Simulation summary

crystal	system	functional	remark	result
α-cristobalite SiO2(101) surface with 4.9 single silanol groups per nm²	band of the Si-O stretch of O bonded to Hf and Si (mixed with the Hf-O stretch of O bonded to Hf and Si; one mode per cell) at the reacting site after the step O-H* + HfCl4 → O-HfCl3* + HCl, supercell cross-section 1.6 nm²	PBEsol	not checked against measurements; the product may have lower forms	infrared intensity (per cell, field normal to the surface) 360 km/mol
Si(111) with each topmost Si atom capped by a single H	band of the C-H stretch of CH2 bonded to C and N (the lower in wavenumber of 2 such; 3 modes per cell) at the reacting site after the step Si-H* + Hf(NEtMe)4 → Si-Hf(NEtMe)3* + HNEtMe, supercell cross-section 1.2 nm²	PBEsol	not checked against measurements; the product may have lower forms; rough, from few k-points	infrared intensity (per cell, summed over both in-plane directions) 30 km/mol